Calculated properties

DFT (r2SCAN) gives Fe_Mn in cubic Co₄MnY (F4̄3m) (1 of 4 replaced) a cell parameter a of 6.924 Å, a ⟨d_NN⟩ (dopant site, 16-fold coordination) of 2.889 Å and a lattice volume change on a per-atom basis of -0.710 %.